Calculated properties

OH-terminated amorphous HfO2 (6.7 OH nm⁻²), reaction Hf(NMe2)4 → HfC8H24N4(H)* (in which the surface's O-H bond parts, with what it took from the surface in brackets; Hf(NMe2)4 = tetrakis(dimethylamido)hafnium) at a full inhibitor layer of (dimethylamino)dimethyl(3,3,3-trifluoropropyl)silane (bound by SiMe2(C2H4CF3)(NMe2) + H* → SiC5H10F3* + C2H7N; 1.7 per nm²), less one molecule per cell,, 1.19 nm² slab cell, gas phase at 10 Pa by transition-state theory on r2SCAN+rVV10 (remark: not checked against measurements; a product has no bond to the surface, and might desorb; one patch of a glass that a learned potential made; the product can fall back, so it assumes a further step that takes 1 s; with estimated vibrations) => log10 of the net rate per site in s⁻¹, ignoring competing reactions (150 °C) -8.3, log10 of the net rate per site in s⁻¹, ignoring competing reactions (250 °C) -10.5, log10 of the net rate per site in s⁻¹, ignoring competing reactions (350 °C) -12.2